At the optB88-vdW//rev-vdW-DF2 level, the reaction HF* → F* + H* on Al/Rh-terminated RhAl(110) (remark: not checked against measurements) shows a reaction energy for separately adsorbed reactants and products of -1.14 eV.
According to optB88-vdW//rev-vdW-DF2, the reaction Mo(cyclo[C(CHCH3)CHCHCHCHCH])(PhEt)* → Mo(PhEt)* + cyclo[C(CHCH3)CHCHCHCHCH]* on Mo(321) (PhEt: ethylbenzene) (remark: this method puts whole depositions too far uphill; close to its periodic image, so may depend on the cell's size) has a reaction energy for separately adsorbed reactants and products of -0.60 eV.
According to rev-vdW-DF2//r2SCAN+rVV10, the reaction O-H* + Hf(NMe2)4 → O-Hf(NMe2)3* + HNMe2 (Hf(NMe2)4 = tetrakis(dimethylamido)hafnium) at a full inhibitor layer of (3-aminopropyl)triethoxysilane (bound by APTES + H* → SiC7H18NO2* + C2H6O; 1.4 per nm²) on non-crystalline SiO2 with 4.1 surface OH groups per square nanometer (1.45 nm² supercell) (remark: not checked against measurements; one patch of a glass that a learned potential made; the slab has a lower form) has a reaction energy to the adsorbed products, relative to the separated reactants of -0.25 eV and an overall reaction energy, separated reactants to separated products of -0.66 eV.
At the HSE06-D3(BJ)//r2SCAN+rVV10 level, the reaction OH* + BuSH → SBu* + H2O (BuSH = butanethiol) on Si(100)-(2×1) surface with one OH and one H per dimer and all OH groups aligned on one side of the row (1.18 nm² supercell) (remark: not checked against measurements) shows a reaction energy to the adsorbed products, relative to the separated reactants of -0.76 eV, an overall reaction energy, separated reactants to separated products of -0.28 eV, an annealed-surface reaction energy, separated reactants to separated products of -0.40 eV and a by-product desorption energy of 0.48 eV.
At the r2SCAN+rVV10//rev-vdW-DF2 level, the reaction cyclo[CCHCHCHCHCH]* → CHCHCHCHCHC* on Ru/Si-terminated CsCl-type RuSi(110) (remark: not checked against measurements) shows a reaction energy for separately adsorbed reactants and products of 0.95 eV.
At the optB88-vdW//rev-vdW-DF2 level, the reaction cyclo[C(C(CH)(CH3))CHCHC(CH3)CHCH]* + O* → cyclo[C(C(C)(CH3))CHCHC(CH3)CHCH]* + OH* on Ru(0001) (remark: not checked against measurements) shows a reaction energy for separately adsorbed reactants and products of 0.50 eV.
According to r2SCAN+rVV10, the reaction Ge (adatom) + Si (top layer) → Ge (top layer) + Si (adatom) (an adatom's exchange into the top layer) on biaxially strained (+1.5%) clean Si(001)-(2×1) (2.44 nm² surface cell) (remark: not checked against measurements; a bare dimer is flat rather than buckled in some state; on this stretched face a flat dimer may be lower) has a reaction energy (negative = exothermic) of 0.13 eV.
According to ωB97M-V//r2SCAN+rVV10, the reaction N-H* + HfCl4 → N-HfCl3* + HCl at a full inhibitor layer of dichlorodimethylsilane (bound by SiMe2Cl2 + H* → SiC2H6Cl* + HCl; 2.6 per nm²), less one molecule per cell, on non-crystalline Si3N4 with 4.3 surface NH2 and 4.3 surface NH per square nanometer (1.16 nm² supercell) (remark: not checked against measurements; its edge-sharing tetrahedra may be unusually reactive; one patch of a glass that a learned potential made; the slab has a lower form) has an overall reaction energy, separated reactants to separated products of -0.30 eV.
At the RPBE//rev-vdW-DF2 level, the reaction Rh(acac)(CO)* → Rh(acac)* + CO* on Rh(111) (acac: acetylacetonate) (remark: this method puts whole depositions too far uphill) shows a reaction energy for separately adsorbed reactants and products of 0.32 eV.
According to optB88-vdW//rev-vdW-DF2, H atom transfer from adsorbed COH to the Si-terminated Mo5Si3(110) surface, leaving CO* (remark: not checked against measurements) has a reaction energy for separately adsorbed reactants and products of -0.86 eV.
According to ωB97M-V//r2SCAN+rVV10, the reaction C2H5* → H* + C2H4(g) (β-hydride elimination; the group's β H atom goes to a surface Ga atom that is two bonds from its site) at two bonded surface atoms (Ga-C2H5 and N-H) on otherwise adsorbate-free GaN(10-10) surface (1.32 nm² surface cell) (remark: not checked against measurements) has an E_rxn to fully separated products of 2.25 eV, an energy change of reaction up to the adsorbed products of 1.28 eV and a product desorption energy of 0.97 eV.
According to rev-vdW-DF2 on r2SCAN+rVV10 geometries, the reaction Al-O + HCl → Al-Cl + H-O of one molecule with one Al-O bond in amorphous Al2O3 (at one 1.77 Å bond picked for a low transition state, with the attacked Al bonded to 4 O, and the leaving O to 3 Al at angles of 91° and 138° to the bond) (remark: the same calculation in r2SCAN+rVV10 missed its lab check on reaction energies; a learned potential made the glass; other bonds change too; the search is unsure in glasses with a metal; the molecule falls apart with next to no barrier; the attacked bond doesn't fully break) has an energy of reaction from the separated gas molecule and glass, negative when energetically favored of -0.01 eV.